DFT results

When VTa6SiC4 (P-6m2) is calculated with r2SCAN, the enthalpy of formation is -0.5 eV/atom.

We ran SevenNet-0 (machine-learned potential) on Sn2ZrSr3O9 (P-3m1) and found that its mean atomic volume is 14 Å3/atom.